First-principles data

*Mo(PF₃)₆ → *Mo(PF₃)₅ + *PF₃ on the Si-terminated (110) facet of Mo₅Si₃ / rev-vdW-DF2 (remark: this method missed its lab check) / energy barrier for the surface reaction from the adsorbed initial state 1.34 eV / saddle-point energy with respect to the gaseous reactant 0.87 eV
decomposition of adsorbed Cu(CH₃CH(CH₃)NC(CH₃)NC(CH₃)CH₃) to Cu* plus CH₃CH(CH₃)NC(CH₃)NC(CH₃)CH₃* on the θ-CuAl₂(101) surface terminated by Al and Cu / RPBE//rev-vdW-DF2 / energy barrier for the surface reaction from the adsorbed initial state 0.31 eV
reaction Ru(dmpd)2* → Ru(CH3C(CH)CHC(CH2)CH3)(dmpd)* + H* on Ru(10-15) precovered with 1.2 dmpd per nm², 1.69 nm² cell, dmpd: 2,4-dimethylpentadienyl / r2SCAN+rVV10//rev-vdW-DF2 (remark: the same calculation in rev-vdW-DF2 missed its lab check on clean surfaces' barriers; an adsorbed state may be short-lived) / energy barrier for the surface reaction from the adsorbed initial state 0.24 eV
surface reaction HCOOH(ads) → HCOO(ads) + H(ads) on Cp-covered Ir(211) (1.6 Cp nm⁻²), surface cell area 1.82 nm² / optB88-vdW//rev-vdW-DF2 (remark: the same calculation in rev-vdW-DF2 missed its lab check on clean surfaces' barriers) / energy barrier for the surface reaction from the adsorbed initial state 0.14 eV / reverse barrier height, Eb,rev, from products at infinite separation on the surface 1.34 eV
H transfer from adsorbed SiH₃CH₂CHCH₂ to the Ni/Si-terminated NiSi(010) surface (unit cell with b < a < c) to give SiH₂CH₂CHCH₂* and H* / r2SCAN+rVV10//rev-vdW-DF2 (remark: the same calculation in rev-vdW-DF2 missed its lab check) / energy barrier for the surface reaction from the adsorbed initial state 0.17 eV / saddle-point energy with respect to the gaseous reactant -3.02 eV
reaction AlH(CH3)2* → AlH(CH3)* + CH3* on Al-terminated RuAl(100) precovered with 2.5 (EtCp) per nm², surface cell area 1.61 nm² / rev-vdW-DF2 (remark: this method missed its lab check on clean surfaces' barriers; the layer rearranges into a higher form than its reference, and a lower one may exist; the barrier may be too high, as the path starts above the reactants' lowest state; the search may have missed a lower arrangement of the layer; the barrier may be too low, as DFT didn't follow the whole path) / energy barrier for the surface reaction from the adsorbed initial state 1.57 eV / reverse barrier height, Eb,rev, from products at infinite separation on the surface 1.34 eV
the reaction NiCp(NO)* → Ni(cyclo[CCHCHCHCH])(NO)* + H* on Al/Ni-terminated NiAl(110) precovered with 12.8 Al per nm², 0.94 nm² cell / r2SCAN+rVV10//rev-vdW-DF2 (remark: the same calculation in rev-vdW-DF2 missed its lab check on clean surfaces' barriers; the surface itself rearranges; the barrier may be too low, as DFT didn't follow the whole path) / energy barrier for the surface reaction from the adsorbed initial state 1.61 eV / saddle-point energy with respect to the gaseous reactant -1.83 eV
reaction Rh(cod)(Cp)* → Rh(cod)* + (Cp)* on Rh(211) precovered with 7.9 NH per nm², 1.78 nm² cell, cod: 1,5-cyclooctadiene / optB88-vdW//rev-vdW-DF2 (remark: the same calculation in rev-vdW-DF2 missed its lab check on clean surfaces' barriers) / energy barrier for the surface reaction from the adsorbed initial state 2.05 eV / saddle-point energy with respect to the gaseous reactant 0.82 eV
CH₂CCH* → CH₂C* + CH* on the Mo/Si-terminated tetragonal MoSi₂(110) surface / r2SCAN+rVV10//rev-vdW-DF2 (remark: the same calculation in rev-vdW-DF2 missed its lab check) / energy barrier for the surface reaction from the adsorbed initial state 1.49 eV
SiH₂Cl₂* dissociation into SiHCl₂* and H* on Si-terminated TaSi₂(10-12) with 9.2 preadsorbed Cl atoms per nm², surface cell area 1.53 nm² / r2SCAN+rVV10//rev-vdW-DF2 (remark: the same calculation in rev-vdW-DF2 missed its lab check on clean surfaces' barriers; the surface itself rearranges; the layer rearranges into a lower form than its reference; it may split as it lands; the layer has a lower arrangement that the search missed; the barrier may be too high, as the path starts above the reactants' lowest state; counts from the reactant's rearranged layer; the top may be too high, as its layer is in a higher form than the reactant's; may include a further rebuilding of the surface; the layer is metastable) / energy barrier for the surface reaction from the adsorbed initial state 2.47 eV
reaction Mo(CH2CHCH2)Cp(CO)2* → Mo(cyclo[CCHCHCHCH])(CH2CHCH2)(CO)2* + H* on Mo(110) precovered with 9.1 CO per nm², surface cell area 1.75 nm² / optB88-vdW//rev-vdW-DF2 (remark: the same calculation in rev-vdW-DF2 missed its lab check on clean surfaces' barriers; the barrier may be far too high, as the path may not begin at the reactant's lowest pose) / energy barrier for the surface reaction from the adsorbed initial state 2.46 eV / difference in gas-referenced transition-state energy between the covered and clean surfaces (covered − clean) 3.51 eV
reaction Mo((CH3)3CN)2(HN(CH3)2)(NH)* → Mo((CH3)3CN)2(NH)* + HN(CH3)2* on Mo/N-terminated β-Mo2N(001) / optB88-vdW//rev-vdW-DF2 (remark: the same calculation in rev-vdW-DF2 missed its lab check) / energy barrier for the surface reaction from the adsorbed initial state 0.39 eV
the reaction CH2C* → CHC* + H* on Al/Cu-terminated η2-CuAl(001) (axes b < c < a) / r2SCAN+rVV10//rev-vdW-DF2 (remark: the same calculation in rev-vdW-DF2 missed its lab check) / energy barrier for the surface reaction from the adsorbed initial state 1.05 eV
cyclo[CH(O)CHCHCHCH]_ads → Cp_ads + O_ads on the (111) facet of Pt / RPBE//rev-vdW-DF2 / energy barrier for the surface reaction from the adsorbed initial state 1.24 eV
the reaction SiH3N(CH3)2* → SiH2N(CH3)2* + H* on Si-terminated C54-TiSi2(111) precovered with 8.8 Si per nm², 1.36 nm² cell / r2SCAN+rVV10//rev-vdW-DF2 (remark: the same calculation in rev-vdW-DF2 missed its lab check on clean surfaces' barriers) / energy barrier for the surface reaction from the adsorbed initial state 0.69 eV / reverse barrier height, Eb,rev, from products at infinite separation on the surface 1.00 eV / saddle-point energy with respect to the gaseous reactant -0.29 eV
the reaction CH2OH* → CHOH* + H* on Al-terminated D023-ZrAl3(110) / optB88-vdW//rev-vdW-DF2 (remark: the same calculation in rev-vdW-DF2 missed its lab check) / energy barrier for the surface reaction from the adsorbed initial state 1.47 eV
reaction Rh(CH2CHCH2)(CO)2* → Rh(CH2CCH2)(CO)2* + H* on Si-terminated MnP-type RhSi(011) (axes b < a < c) precovered with 3.8 N(CH3)2 per nm², surface cell area 1.58 nm² / RPBE//rev-vdW-DF2 (remark: the barrier may be too low, as DFT didn't follow the whole path; the reactant is unbound in this method, so this means little) / energy barrier for the surface reaction from the adsorbed initial state 1.58 eV
reaction cyclo[C(CHCH2)CHCHCHCH]* → cyclo[C(CCH2)CHCHCHCH]* + H* on Ru/Si-terminated CsCl-type RuSi(110) precovered with 14.4 Si per nm², surface cell area 0.97 nm² / RPBE//rev-vdW-DF2 (remark: the surface itself rearranges; the layer rearranges into a higher form than its reference, and a lower one may exist; the barrier may be too high, as the path starts above the reactants' lowest state) / energy barrier for the surface reaction from the adsorbed initial state 1.80 eV
*CH₂C(C)CH₂ → *CH₂CC + *CH₂ on the Al-terminated (10-11) facet of Ni₂Al₃ / RPBE//rev-vdW-DF2 / energy barrier for the surface reaction from the adsorbed initial state 1.43 eV
fragmentation Ta(NH₃)Br₅(a) → TaBr₅(a) + NH₃(a) on (10-11)-oriented ε-TaN with nitrogen termination / r2SCAN+rVV10//rev-vdW-DF2 (remark: the same calculation in rev-vdW-DF2 missed its lab check; the path may rise further; only an estimate, as no saddle converged; a reactant or product has no intact minimum; further bonds break past the saddle) / energy barrier for the surface reaction from the adsorbed initial state 0.12 eV
the reaction HfH(cyclo[CCHCHCHCH])CpCl* → HfH(cyclo[CCHCHCHCH])Cl* + (Cp)* on Hf/N-terminated HfN(100) / optB88-vdW//rev-vdW-DF2 (remark: the same calculation in rev-vdW-DF2 missed its lab check; the barrier may be far too high, as the path may not begin at the reactant's lowest pose; the saddle is mainly another motion than the bond's breaking) / energy barrier for the surface reaction from the adsorbed initial state 0.83 eV
Al(C₂H₅)₃* → Al(C₂H₅)₂* + C₂H₅* on the (110) face of IrAl, Al/Ir-terminated, with 9.8 F nm⁻² preadsorbed, surface cell area 1.02 nm² / r2SCAN+rVV10//rev-vdW-DF2 (remark: the same calculation in rev-vdW-DF2 missed its lab check on clean surfaces' barriers; the surface itself rearranges; an adsorbed state may be short-lived; it may split as it lands; the layer has a lower arrangement that the search missed; the saddle has no imaginary mode on a rigid slab; the search may have missed a lower arrangement of the layer; may include a further rebuilding of the surface) / energy barrier for the surface reaction from the adsorbed initial state 0.02 eV
reaction Ti(CH3)2Cp2* → Ti(cyclo[CCHCHCHCH])(CH3)2(Cp)* + H* on Si/Ti-terminated Ti5Si3(0001) / optB88-vdW//rev-vdW-DF2 (remark: the same calculation in rev-vdW-DF2 missed its lab check; the program warned about an electronic state; the barrier may be too low, as DFT didn't follow the whole path) / energy barrier for the surface reaction from the adsorbed initial state 0.47 eV / saddle-point energy with respect to the gaseous reactant -1.35 eV
the reaction SiH3Cl* → SiH3* + Cl* on Si-terminated tetragonal WSi2(112) precovered with 9.6 CO per nm², 1.24 nm² cell / optB88-vdW//rev-vdW-DF2 (remark: the same calculation in rev-vdW-DF2 missed its lab check on clean surfaces' barriers; the surface itself rearranges; the layer rearranges into a lower form than its reference; an adsorbed state may be short-lived; the layer has a lower arrangement that the search missed; counts from the reactant's rearranged layer; the top may be too high, as its layer is in a higher form than the reactant's; the search may have missed a lower arrangement of the layer; may include a further rebuilding of the surface; the layer is metastable) / energy barrier for the surface reaction from the adsorbed initial state 1.49 eV
the reaction Si3H8* → SiH3SiH2SiH2* + H* on Si-terminated Mo3Si(110) precovered with 3.7 N(CH3)2 per nm², 1.35 nm² cell / optB88-vdW//rev-vdW-DF2 (remark: the same calculation in rev-vdW-DF2 missed its lab check on clean surfaces' barriers; the layer rearranges into a higher form than its reference, and a lower one may exist; an adsorbate has partly split; the search may have missed a lower arrangement of the layer) / energy barrier for the surface reaction from the adsorbed initial state 0.32 eV
CoH(PF₃)₄* dissociation to Co(PF₃)₄* and H* on the Co/Si-terminated CoSi(100) surface with 14.1 preadsorbed Si atoms per nm², surface cell area 1.56 nm² / optB88-vdW//rev-vdW-DF2 (remark: the same calculation in rev-vdW-DF2 missed its lab check on clean surfaces' barriers; the surface itself rearranges) / energy barrier for the surface reaction from the adsorbed initial state 0.15 eV / saddle-point energy with respect to the gaseous reactant -0.70 eV
reaction SiICH₃* → SiCH₃* + I* on Si-terminated ZrSi₂(021) (axes c < a < b) / RPBE//rev-vdW-DF2 / energy barrier for the surface reaction from the adsorbed initial state 0.23 eV
reaction Co(tmeda)Cl2* → Co(CH3N(CH2)CH2CH2N(CH3)CH3)Cl2* + H* on Co/Si-terminated CoSi2(110), tmeda: tetramethylethylenediamine / RPBE//rev-vdW-DF2 / energy barrier for the surface reaction from the adsorbed initial state 1.39 eV / saddle-point energy with respect to the gaseous reactant 1.33 eV
SiBr₂Cl₂* → SiBrCl₂* + Br* on Si-terminated HfSi(210) (b < c < a) / r2SCAN+rVV10//rev-vdW-DF2 (remark: the same calculation in rev-vdW-DF2 missed its lab check) / energy barrier for the surface reaction from the adsorbed initial state 0.28 eV / saddle-point energy with respect to the gaseous reactant -0.56 eV